Calculated properties

β-Si₃N₄, vanadium-for-silicon substitution, spin-1/2 center with charge 0, near-Cs symmetry by hybrid DFT (HSE06) → net spin on all the N atoms -0.01 electrons, net spin on all the Si atoms 0.04 electrons, net spin on all the V atoms 0.97 electrons